Computed values

Al2SnGeO7 (Cm)
functional: HSE06
calculated smallest direct gap: 4.671 eV